Compound  System  Method  ⟨d(Si–O)⟩ over 2 O neighbors of the defect Si [Å]  C–Si bond length at the defect [Å]  Total magnetic moment (spin contribution) [Bohr magnetons]
baddeleyite-type hafnium oxide  Si-C pair (Si(Hf)–C(O)), charge -2, at a 4-fold site of O, C1 symmetry  DFT-r2SCAN  1.682  1.836  0